Crystal & Space group & System & Method & Remark & Si impurity formation energy, referenced to bulk Si and bulk Ir [eV] \\
\hline
iridium oxide (IrO2) & P42/mnm, tetragonal & substitutional Si impurity at the Ir site (SiIr) & PBEsol on r²SCAN geometries & not checked against measurements & -4.68 \\